Calculated properties

Formula	System	Method	Remark	Effective correlation energy U [eV]
self-trapped hole center in the peroxide configuration (q = +2) in amorphous In-Ga-Zn oxide (1:4:1 cation ratio)	on atoms within a few Å of an O site at the top of the valence band, originally bonded to Ga at 1.84 Å, Zn at 2.04 Å, Ga at 2.18 Å, In at 2.27 Å	r²SCAN	a learned potential made the glass; not checked against measurements, and a related check on crystals missed; a single hole may be bound too weakly; one site in one model; includes a lasting rearrangement of the glass	0.16